| Crystal | Symmetry | Case | Method | Remark | Result |
|---|---|---|---|---|---|
| gaseous CoCl2(NCMe)⁺ | - | quintet, cation of: (acetonitrile)dichlorocobalt | PBE0-D3(BJ)//ωB97X-D3(BJ) | the triplet is spin-contaminated, so the true gap may differ much | electronic energy of the triplet relative to the quintet 0.50 eV |
| HfZrO4 | Pc | S migration by the interstitial mechanism, an ordered alloy, path: the lowest for long-range travel along one line, charge +2 | DFT (r2SCAN) | a rival form or path lies close; not checked against measurements | migration volume (positive if pressure raises the barrier) 7.5 Å³; slope of the migration barrier with tensile biaxial strain in the (001) plane -269 meV/%; slope of the migration barrier with tensile strain under uniaxial stress along [100] -129 meV/% |
| the gas-phase dissociative ionization e⁻ + SbO2Br → SbOBr + O⁺ + 2 e⁻ | - | - | B2GP-PLYP-D3(BJ)//ωB97X-D3(BJ) | not checked against measurements | thermochemical threshold energy at 0 K 15.85 eV |
| α-Al2O3 | R-3c | Rh on Al's site | hybrid DFT (HSE06) | a further charge may be stable; the carriers may be the host's own; a charge may not be stable | highest stable charge 2 e |
| the gas-phase dissociation ZrCl(NH2)⁻ → Zr(NH2) + Cl⁻ | - | - | ωB97M-V//ωB97X-D3(BJ) | not checked against measurements; a ground state's spin is unsure | dissociation energy at 0 K 2.58 eV |
| the gas-phase ion-pair formation e⁻ + TiMeF → TiF⁺ + CH3⁻ + e⁻ | - | - | ωB97M-V//ωB97X-D3(BJ) | not checked against measurements | thermochemical threshold energy at 0 K 9.53 eV |
| α-cristobalite SiO<sub>2</sub>(101) with single silanols (one OH per surface Si) at 4.9 per nm² | - | reaction Hf-O-H* + HfCl4 → Hf-O-HfCl3* + HCl (next cycle's ligand exchange; following O-H* + HfCl4 → O-HfCl3* + HCl and then O-HfCl3* + H2O → O-HfCl2(OH)* + HCl and then O-HfCl2(OH)* + H2O → O-HfCl(OH)2* + HCl and then O-HfCl(OH)2* + H2O → O-Hf(OH)3* + HCl; the grafted Hf is bonded to one O and one OH of the surface), 1.63 nm² slab cell | rev-vdW-DF2//r2SCAN+rVV10 | not checked against measurements | adsorption energy before reaction (negative if bound) -1.68 eV; reaction energy (from the separated reactants to the separated products) -0.56 eV; reaction energy (from the separated reactants to the adsorbed products, before desorption) -0.64 eV; desorption energy of the gaseous product 0.07 eV |
| wurtzite CdS | P6<sub>3</sub>mc, no. 186 | sodium at an interstitial site, chemical potentials referenced to the elemental phases | rev-vdW-DF2 with HSE06 band edges | a lower state may be missing; not checked against measurements | formation energy with Fermi level in mid gap -1.18 eV; most stable charge with Fermi level in mid gap 1 e |
| C54 TiSi<sub>2</sub> | - | hafnium atom occupying a titanium lattice site | DFT-PBEsol | not checked against measurements | lowest principal value of the elastic dipole (positive if it expands the crystal) 5.0 eV; middle principal value of the elastic dipole (positive if it expands the crystal) 6.3 eV; highest principal value of the elastic dipole (positive if it expands the crystal) 6.7 eV |
| a-HfO<sub>2</sub> on a-Al<sub>2</sub>O<sub>3</sub> | - | interstitial H (charge -1; 0.1 Å into the amorphous HfO2 from the interface; nearest its centre are H at 0.0 Å, Hf at 1.9 Å and Hf at 1.9 Å) in a stack | PBEsol on HSE06 geometries | atoms' shifts narrowly missed their lab check; one small model of the interface; includes a wider rearrangement of the stack | initial-state Hf 4f binding-energy shift caused by the defect (one atom 1.9 Å from the defect's centre, the lower in value of 2 sorts there) -0.53 eV; initial-state Hf 4f binding-energy shift caused by the defect (one atom 1.9 Å from the defect's centre, the higher in value of 2 sorts there) -0.21 eV; initial-state O 1s binding-energy shift caused by the defect (one atom 2.3 Å from the defect's centre) -0.13 eV; initial-state O 1s binding-energy shift caused by the defect (one atom 2.4 Å from the defect's centre, the 4th highest in value of 4 sorts there) -0.50 eV; initial-state O 1s binding-energy shift caused by the defect (one atom 2.4 Å from the defect's centre, the 3rd highest in value of 4 sorts there) -0.42 eV; initial-state O 1s binding-energy shift caused by the defect (one atom 2.4 Å from the defect's centre, the 2nd highest in value of 4 sorts there) -0.16 eV |
| the reaction acac* + CH3CH2OH* → Hacac* + CH3CH2O* on Mo(110) | - | Hacac: acetylacetone (enol), acac: acetylacetonate | r2SCAN+rVV10//rev-vdW-DF2 | the same calculation in rev-vdW-DF2 missed its lab check; a lower minimum lies just before the saddle | activation barrier from the separately adsorbed reactants 0.22 eV |
| AlCl3/Ge(111)-(2×2) adatom/rest-atom reconstruction (bare) | - | non-dissociative adsorption, θ = 0.60 nm⁻² | r2SCAN+rVV10 | - | net Bader charge on the adsorbate -0.14 e; vacuum level shift on adsorption 0.86 eV |
| dmbd adsorbed on Al-terminated RuAl(100) | - | dmbd: 2,3-dimethylbutadiene | detailed balance with unit sticking on rev-vdW-DF2 | this method missed its lab check on binding energies | log10 of the desorption rate constant in s⁻¹ (200 °C) -3.0; log10 of the desorption rate constant in s⁻¹ (300 °C) 0.6; log10 of the desorption rate constant in s⁻¹ (400 °C) 3.2 |
| the gas-phase reaction InF2Cl → InF2 + Cl | - | - | a collision-limit estimate on ωB97M(2)//PBE0-D3(BJ) | not checked against measurements | log10 of an upper bound on the high-pressure rate constant in s⁻¹ (200 °C) -22.1; log10 of an upper bound on the high-pressure rate constant in s⁻¹ (300 °C) -15.4; log10 of an upper bound on the high-pressure rate constant in s⁻¹ (400 °C) -10.6 |
| the gas-phase reaction [MgEt2]2 → 2 MgEt2 | - | - | a collision-limit estimate on CCSD(T)//PBE0-D3(BJ) | not checked against measurements | log10 of an upper bound on the high-pressure rate constant in s⁻¹ (200 °C) 6.2; log10 of an upper bound on the high-pressure rate constant in s⁻¹ (300 °C) 8.5; log10 of an upper bound on the high-pressure rate constant in s⁻¹ (400 °C) 10.1 |
| the gas-phase reaction Si(NEt2)4 → SiH(NEt2)3 + EtN=CHMe | - | - | r2SCAN-D4//PBE0-D3(BJ) | not checked against measurements | reaction enthalpy at 298 K 142.7 kJ/mol |
| V_O–2Cl complex near the interface of a-SiO<sub>2</sub> on a-InGaZnO<sub>4</sub> | - | 0.8 Å from interface 1 on the amorphous InGaZnO<sub>4</sub> side | DFT (r2SCAN) | one site in one model; shallow levels aren't counted; includes a wider rearrangement of the stack; its depth differs with its charge | stable charge with the Fermi level at the VBM of amorphous InGaZnO4 2 e; stable charge with the Fermi level at the CBM of amorphous InGaZnO4 0.00 e |
| glassy InGaZnO<sub>4</sub> | - | In atom (neighbours O at 2.08, 2.09, 2.14, 2.25, 2.30 and 2.47 Å; nearest metal Zn at 3.19 Å; 5.2 Å from the defect) at an O vacancy (charge +1; the missing O was bonded to 2 In, 1 Ga and 1 Zn; nearest metals Ga at 1.7 Å, In at 2.4 Å, Zn at 2.6 Å, In at 2.8 Å and Zn at 3.2 Å) | DFT (r2SCAN) | a learned potential made the glass; this form is never the stable one in HSE06 | net s spin on the atom (in its PAW sphere) 0.002 electrons; net p spin on the atom (in its PAW sphere) 0.001 electrons; net d spin on the atom (in its PAW sphere) 0.000 electrons |
| isolated neutral K–Y diatomic system | - | lowest-lying state found, rV(r)/(Z_1Z_2) in atomic units | scalar-relativistic r2SCAN | not checked against measurements | screening function (2 Å apart) 0.000791; screening function (2.2 Å apart) 0.000435; screening function (2.4 Å apart) 0.000229; screening function (2.6 Å apart) 9.73e-05; screening function (2.8 Å apart) 8.69e-06; screening function (3 Å apart) -4.9e-05 |
| SiH2Cl2 adsorbed on Ir(111), with a quarter layer of O in fcc hollows (2×2) | - | coverage 0.98 per nm², intact | r2SCAN+rVV10 | at best metastable, as a reacted form is lower in r2SCAN+rVV10 | shortest bond from adsorbate H to surface Ir 1.75 Å; largest change in Si-H bond length on adsorption 0.077 Å; largest change in Si-Cl bond length on adsorption -0.021 Å |
| gas-phase dissociation TaCl4(NHMe)⁺ → TaCl3(NHMe) + Cl⁺ | - | - | ωB97M-V//ωB97X-D3(BJ) | not checked against measurements | dissociation energy at 0 K 7.88 eV |
| dissociative electron ionisation of isolated Ag(C<sub>2</sub>H<sub>4</sub>) (products: Ag, C<sub>2</sub>H<sub>4</sub>⁺, 2 e⁻) | - | - | ωB97M-V//ωB97X-D3(BJ) | not checked against measurements | thermochemical threshold energy at 0 K 10.32 eV |
| electron-induced heterolytic cleavage WSF<sub>2</sub> → WF<sub>2</sub>⁺ + S⁻ in the gas phase | - | - | r2SCAN-D4//ωB97X-D3(BJ) | not checked against measurements | thermochemical threshold energy at 0 K 11.87 eV |
| gas-phase reaction Al(iPr-amd)Cl2 → Al(CH3)Cl2 + CH3CH(CH3)NC(CH3)NCHCH3 | - | iPr-amd: N,N'-diisopropylacetamidinate | CCSD(T)//PBE0-D3(BJ) | the same calculation in ωB97M-V missed its lab check on main-group barriers; the saddle lies below the separated products; a bond opens before this saddle, over an unknown barrier | activation enthalpy at 298 K (one step) 258.4 kJ/mol |